Computed values

According to DFT (r2SCAN), the Si_Ru-O_i pair in ruthenium (Ru) in P6_3/mmc (96-site supercell, pair distance 1.67 Å, no shared host neighbors, O coordinated to 3 Ru) (remark: not checked against measurements) has a binding energy E_b (positive values indicate an attractive interaction) of 1.323 eV.
According to TASK on r²SCAN geometries, 3C-SiC (F-43m) with Mg on 6.25% of the C sites (3.0×10²¹ cm⁻³) (periodic array of neutral dopants, at the undoped r2SCAN lattice, site symmetry 3m, no spin-orbit coupling) (remark: not checked against measurements; another form is close in energy, and other methods may prefer it; the conduction band edge is ill-defined) has a doping-induced shift of the lowest level of the split conduction band edge of -0.460 eV, a spectral weight (split conduction band edge, lowest level) of 36 %, an energy shift on doping of the second-lowest component of the split conduction band minimum of 0.005 eV, a spectral weight of the second-lowest level formed by splitting of the conduction band edge E_c of 28 %, a doping-induced shift of the third-lowest sublevel of the split conduction band edge of 0.138 eV and a percentage spectral weight of the third-lowest split CBM level of 30 %.
According to DFT (r2SCAN), an O atom (bonded to 4 Zn; 3.71 Å from the defect) at an O vacancy holding one H (charge -1; as H on metal; the missing O was bonded to 1 Ga and 2 Zn; nearest metals Ga at 1.6 Å, Zn at 1.7 Å, Zn at 2.3 Å, Zn at 3.1 Å and Zn at 3.2 Å) in amorphous In-Ga-Zn-O (In:Ga:Zn = 1:1:4) (remark: not checked against measurements; a learned potential made the glass; metals trap two of the electrons, and in HSE06 such forms are almost never as stable as charge +1; without the cell's charged background, about 0.2 eV higher per unit of positive charge; with the core hole its sign may differ) has an initial-state ΔBE(O 1s) vs. the O mean in the defect-free film of 0.17 eV and an initial-state O 1s core-level shift (CLS) from the same atom's binding energy in the pristine structure of -0.04 eV.
According to DFT (r2SCAN), a Ga atom (neighbours O at 1.81, 1.83 and 1.83 Å; nearest metal Zn at 2.91 Å; 1.77 Å from the defect) with the most spin in its sphere at an O vacancy with one H 4.0 Å away (charge 0; as H on metal; the missing O was bonded to 2 In and 2 Zn; the metals nearest to the vacant site are Ga at 1.8 Å, In at 2.0 Å, Zn at 2.1 Å, Zn at 2.8 Å and Zn at 3.3 Å) in amorphous In-Ga-Zn oxide (In:Ga:Zn = 1:1:2) (remark: not checked against measurements; a learned potential made the glass; this method's Ga and In couplings were 30 to 70% too small in two measured radicals; the isotropic part lacks core polarization; this form is never the stable one in HSE06) has a ⁶⁹Ga Fermi-contact hyperfine constant of 811 MHz, a smallest-magnitude ⁶⁹Ga A-tensor principal value of 757 MHz, a ⁶⁹Ga HFC tensor principal value of intermediate magnitude of 760 MHz and a principal ⁶⁹Ga hyperfine coupling constant of largest magnitude of 917 MHz.
According to optB88-vdW//rev-vdW-DF2, the reaction Rh(C2H4)2(acac)* + H* → Rh(C2H4)2* + Hacac* on Rh(111) precovered with 10.2 H per nm² (1.57 nm² cell, Hacac: acetylacetone (enol), acac: acetylacetonate) (remark: the same calculation in rev-vdW-DF2 missed its lab check on clean surfaces' barriers; only an estimate, as no saddle converged; the clean surface's cell may differ in width; the clean surface's value is doubtful) has a transition-state destabilisation relative to the clean surface, both energies referenced to the gas (positive = less stable) of 0.49 eV.
At the scalar-relativistic PBE0 level, an isolated neutral Lu–Lu atom pair (head-on approach along the lowest potential curve found, at the stated c.m. energy) (remark: not checked against measurements) shows an internuclear separation at closest approach for E = 1 eV of 2.222 Å, an internuclear separation at closest approach for E = 3 eV of 2.027 Å, an internuclear separation at closest approach for E = 10 eV of 1.740 Å, an internuclear separation at closest approach for E = 30 eV of 1.470 Å, an internuclear separation at closest approach for E = 100 eV of 1.195 Å and an internuclear separation at closest approach for E = 300 eV of 0.967 Å.
According to DFT (r2SCAN), C at a vacancy of Al near Al on Hf's site in HfAl in Cmcm (remark: another form has nearly the same energy) has a distance of the C defect from the nearest ideal Al lattice position of 2.02 Å.
According to DFT (PBEsol), cadmium-doped zinc blende ZnS, 33.3 at.% on the cation sublattice (fully relaxed Zn32Cd16S48 supercell, one special quasi-random structure) (remark: not checked against measurements) has a unit-cell edge length a of 5.508 Å.
According to HISS, two H trapped at one O vacancy in amorphous In–Ga–Zn–O with an In:Ga:Zn cation ratio of 3:1:2 (mean across sites) (remark: a learned potential made the glass; not checked against measurements) has a lowest elementary-step migration energy of metal-bound H to another metal, charge 0 of 0.60 eV.
At the r²SCAN+rVV10 level, polar orthorhombic (Pca21) Hf0.5Zr0.5O2 with La on 3.12% of the cation sites and P on 3.12% of the cation sites (stress-free, one quasi-random Hf15Zr15LaPO64 cell, single domain, axis 1 the long one and 3 along the polarization as counted from fluorite) (remark: not checked against measurements) shows a C11 of 339 GPa, a C22 of 360 GPa, a C33 of 358 GPa, a C23 of 135 GPa, a C13 of 115 GPa and a C12 of 135 GPa.
At the LAK on r²SCAN geometries level, a Ga atom (bonded to 5 O; to 4 O without the defect; 3.23 Å from the defect) at an O vacancy holding one H (charge -1; as H on metal; the missing O was bonded to 2 Ga and 1 Zn; nearest metals Zn at 1.8 Å, Ga at 1.8 Å, Ga at 2.4 Å, Ga at 3.0 Å and Ga at 3.2 Å) in amorphous Ga-Zn oxide (Ga:Zn = 2:1) (remark: such values missed their lab check; a learned potential made the glass; it may ionize in a larger cell; metals trap two of the electrons) shows a gallium-71 quadrupolar coupling C_Q of -7.5 MHz.
According to DFT (r2SCAN), one impact of a neutral 25 eV Ar atom on clean monoclinic HfO2(-111) surface (30° from the surface normal, b = 0.55 Å from Hf (1.2 Å below top) and b = 1.68 Å from O (0.6 Å below top), T_slab = 0 K, at the peak-force instant of the projectile) (remark: not checked against measurements; one trajectory, not a mean) has a potential energy V (zero for the slab at rest with the projectile far away) of 19.02 eV.
At the PBEsol on rescaled r²SCAN geometries level, an additional O atom in a-W39Si23N38 (mean over supercells, 50 % occupancy of the lowest-energy site vs. ideal triplet O2 gas) (remark: not checked against measurements; a most stable site has a host atom moved to another place, and a lower one may have been missed; a site's energy may be too low, if the glass itself settled; a cell of the glass isn't fully settled; a learned potential made the glass) shows a decimal logarithm of the gas-phase pressure in bar at 25 °C of -115.4, a decimal logarithm of the gas-phase pressure in bar at 100 °C of -90.3 and a decimal logarithm of the gas-phase pressure in bar at 400 °C of -45.8.
According to DFT (r2SCAN), an ordered alloy with Y substituting for 1 of 8 In atoms in indium phosphide (InP) in F-43m (In7YP8 (F-43m), uncharged cell, stretched in the [111] direction with all other strains free to relax) has a lateral strain ε_lat parallel to [1-10] at 15% axial extension of -2.8 %, a lateral strain ε_lat parallel to [1-10] at 15.8% axial extension of -2.8 %, a lateral strain ε_lat parallel to [1-10] at 16.2% axial extension of -2.8 %, a lateral strain ε_lat parallel to [1-10] at 16.9% axial extension of -2.8 % and a lateral strain ε_lat parallel to [1-10] at 17.5% axial extension of -2.8 %.
According to ωB97M-V//r²SCAN+rVV10, the reaction O-H* + O-ZnCl* → (O)2Zn* + HCl (later ligand exchange; following O-H* + ZnCl2 → O-ZnCl* + HCl; the grafted Zn is bonded to one O and one OH of the surface) on amorphous SiO2 with 4.1 OH per nm² (1.45 nm² cell) (remark: r2SCAN+rVV10 missed its lab check on barriers; a lower path may exist; may be largely strain; one patch of a glass that a learned potential made; the saddle may be that of another motion) has an activation energy of 1.51 eV, an activation energy of the reverse reaction starting from the adsorbed products of 0.12 eV and an effective energy barrier including the desorption step (largest climb from any state to any later state) of 1.88 eV.
At the PBEsol on HSE06 geometries level, a nearest-neighbor Al(Hf)–W(Hf) pair in HZO (HfZrO4) in Pc (polar orthorhombic phase, Hf and Zr in alternate (001) planes, charge -1, spin 1, about C1 symmetry, nucleus: Zr with 7 O at 2.09 to 2.29 Å, 3.38 Å from the atom with the most spin) shows a net unpaired spin inside the atomic Voronoi polyhedron of 0.013 electrons.